Simulation summary

We ran DFT-PBEsol on Pb4GaTaO8 (space group Cmmm) (under 2 GPa) and found that its calculated minimum direct band gap is 1.674 eV.

When BeCd5Te6 (space group P3m1) (-1.2% (11-20) biaxial strain) is calculated with DFT (r2SCAN), the calculated minimum direct band gap is 1.373 eV.

When Ge4SnSe2Te3 (space group R-3m) is calculated with optPBE-vdW, the calculated minimum direct band gap is 0.372 eV.

When primitive-mixed CuAu Cu2ZnSnS4 is calculated with hybrid DFT (HSE06), the calculated minimum direct band gap is 1.096 eV.

We ran HSE06+D3 on C6H7N3OS (space group P21/c) and found that its calculated minimum direct band gap is 3.469 eV.

When a sheet of Sn2SeTe (+2.4% biaxial strain in its plane) is calculated with HSE12, the calculated minimum direct band gap is 1.243 eV.

We ran hybrid DFT (HSE06) on Lu3Cu3SeS5 (space group P31m) (+3% shear, axes [1-100] and [11-20]) and found that its calculated minimum direct band gap is 2.956 eV, its direction-averaged hole mass mh (harmonic mean) is 0.617 m₀, its energy relative to the unstrained structure is 2.531 meV atom⁻¹ and its τ is 1.325 GPa.

We ran hybrid DFT (HSE06) on ZnSc2HfO6 (space group P-6m2) (remark: doubtful) and found that its calculated minimum direct band gap is 1.189 eV.